AlMo$_3$ [Pm-3n], He trapped at a vacancy of Al, He coordinated by 12 Mo
functional: r²SCAN
d$_{min}$(He-Mo): 2.75 Å
He offset from the closest perfect-lattice Al position (a vacancy): 0.00 Å